Computed values

Calculations on substitutional Mg on the Li site (Mg_Li) (10-fold site) in Li₄OBr₂ (I4/mmm) (sublattice concentration 1/36) with r²SCAN yield a calculated widest gap in the density of states around E_F of 4.383 eV and a calculated occupied-unoccupied gap of 0.234 eV.
With WC, we obtain for 4H-niobium(IV) selenide (P-6m2) a density of electronic states g(E) within roughly 0.4 eV on either side of the Fermi level of 0.741 states/eV per atom.
With PBEsol, we obtain for Fe substituting for Al (site 1 of 2) in RhNiAl2 (P4/mmm) (1 in 12) a substitutional energy of 1.73 eV.
With r²SCAN, we obtain for substitutional Te on the W site (Te_W) in ReO3-type tungstia (sublattice concentration 1/8) a lattice parameter a of 3.800 Å, an average of the 6 shortest interatomic distances from the doping site of 1.896 Å and a per-atom volume change ΔV/V_0 of -0.578 %.
Calculations on a slab model of the (110) surface of Pt₅Rh₄ (slab thickness ca. 12 Å, Miller indices {100} in the underlying cubic lattice, Ni substitution at the outermost Pt positions) with HSE06 (remark: doubtful) yield a WF of 4.36 eV.
With r²SCAN, we obtain for a neutral vacant Ga site (Va_Ga) (site 2 of 3) in Al₃Ga₃InN₇ (R3m) (supercell of 42 atoms) a cell spin magnetic moment of 3 μ_B and a highest spin magnetic moment among all atomic sites of 0.618 μ_B.
Calculations on a neutral W-on-Pd antisite defect (W_Pd) in Pd₁₂W (Im-3) (26-atom supercell, W-rich conditions) with r2SCAN+SOC (remark: doubtful: it includes the strain energy of another functional's geometry) yield an energy of formation of 0.36 eV.
With r2SCAN+SOC, we obtain for substitutional Bi on the Si site (Bi_Si) in PbPt₅Si (P4/mmm) (sublattice concentration 1/4) a density of electronic states g(E) within roughly 0.4 eV on either side of the Fermi level of 0.256 states/eV per atom.
With r²SCAN, we obtain for the (111) surface of Rh6Al2B (Fm-3m) (18.0 Å film) an average nearest-neighbor distance of 2.165 Å, a slab thickness between the outermost nuclei of 15.72 Å and a min. internuclear distance of 1.990 Å.
Calculations on Ag₂KFrTe₂ (P-3m1) with r²SCAN yield a lattice parameter a of 4.826 Å and a lattice parameter c of 10.53 Å.
With HSE06, we obtain for the (110) surface of TaPd2Zn (P4/mmm) (4.0 Å film) (remark: doubtful: the k-mesh, or the interpolation on it, may be too coarse) a WF of 4.31 eV.
With HSE06, we obtain for Pt substituting for Rh (site 2 of 3) in Mg4FeRh5 (P4/mmm) (20% Pt) a density of electronic states g(E) within roughly 0.4 eV on either side of the Fermi level of 0.302 states/eV per atom, a spin polarisation in the vicinity of the Fermi level of -2.80 %, a cell spin magnetic moment of 4.531 μ_B and a highest spin magnetic moment among all atomic sites of 3.736 μ_B.
With PET-MAD-S 1.6 (machine-learned potential), we obtain for the (100) face of WZrSi (Pnma) (film thickness 10.4 Å) a surface formation energy of 3.29 J/m^2.
Calculations on Mg2CuInS4 (I-42m) with PBEsol yield a calculated electronic band gap of 1.12 eV.
With PBEsol, we obtain for the (001) surface of BaMoO4 (P21/m) (22.4 Å film) an ionisation energy of 5.63 eV.
With PBEsol+DMFT, we obtain for the (100) face of GaMn₂Ge (I4mm) (film thickness 4.1 Å) a maximum dynamically screened moment of a d shell in the paramagnetic state of 3.564 μ_B and a max. instantaneous d moment of 3.705 μ_B.
Calculations on the (001) face of Ag₂Ba₂S₂Se (C2/m) (film thickness 11.9 Å) with HSE06 yield an ionisation energy of 4.83 eV.
Calculations on AgLuCs₂F₆ (Fm-3m) with PBEsol yield a formation energy of -2.91 eV atom⁻¹.
With HISS, we obtain for Al₅Cu (P4/mmm) a density of electronic states g(E) within roughly 0.2 eV on either side of the Fermi level of 0.303 states/eV per atom.
Calculations on substitutional Cd on the Co site (Cd_Co) in Co₃Si (P6₃/mmc) (sublattice concentration 1/18) with MACE-MPA-0 (machine-learned potential) yield a substitutional energy of 2.18 eV.
Calculations on the (100) face of Cu₈Au₂Si (C2/m) (film thickness 19.0 Å) with HSE06 yield a WF of 4.45 eV.
With HSE06, we obtain for In₂La₂TlRb₃O₈ (C2/m) a formation energy of -1.96 eV atom⁻¹.
With optB88-vdW, we obtain for the (10-10) surface of LaIrSb (P-62m) (6.5 Å film) a density of electronic states g(E) within roughly 0.2 eV on either side of the Fermi level of 0.697 states/eV per atom.
With PBEsol, we obtain for the (100) face of TcKRb₂O₄ (I-4) (film thickness 15.8 Å) a surface formation energy of 0.29 J/m^2.
With HSE03, we obtain for the (101) surface of LiBiF4 (I41/a) (4.8 Å film) an ionisation energy of 8.03 eV.
Calculations on substitutional Cl on the Te site (Cl_Te) (next to 2 Mn and 1 Ti) in a sheet of MnTi₂Te₆ (sublattice concentration 1/18) with r²SCAN yield a density of electronic states g(E) within roughly 0.4 eV on either side of the Fermi level of 0.329 states/eV per atom, a spin polarisation in the vicinity of the Fermi level of 39.61 %, a cell spin magnetic moment of 11.22 μ_B and a highest spin magnetic moment among all atomic sites of 3.999 μ_B.
Calculations on Co2Ni2IrAl5 (C2/m) with HSE06 yield a formation energy of -0.67 eV atom⁻¹.
With r²SCAN, we obtain for a neutral vacant Mo site (Va_Mo) (site 1 of 5) in Mo₅VTi₂N₄ (Pmm2) (supercell of 24 atoms) an avg. 1NN radial relaxation around the defect (+ outward, − inward) of 0.017 Å and a maximum atomic displacement in the host lattice of 0.112 Å.
Calculations on HgCdSSe (Pmn2₁) with HSE06 yield a calculated widest gap in the density of states around E_F of 0.886 eV and a calculated occupied-unoccupied gap of 0.886 eV.
Calculations on a neutral Pb-on-Se antisite (next to 6 Sn) in Pb3Sn3S4Se2 (P3m1) (36-atom cell) with N12 (remark: doubtful) yield a cell spin magnetic moment of 0.436 μ_B and a highest spin magnetic moment among all atomic sites of 0.043 μ_B.
Calculations on Zr substituting for Nb (site 1 of 2) in TaNb2N3 (P-3m1) (1 in 16) with r2SCAN+SOC yield a density of electronic states g(E) within roughly 0.4 eV on either side of the Fermi level of 0.208 states/eV per atom.
Calculations on substitutional Se on the Sn site (Se_Sn) in chalcopyrite cadmium tin diphosphide (sublattice concentration 1/8) with HSE06 yield a lattice parameter a of 5.936 Å, a lattice parameter c of 11.59 Å, an average of the 4 shortest interatomic distances from the doping site of 2.530 Å and a per-atom volume change ΔV/V_0 of 0.101 %.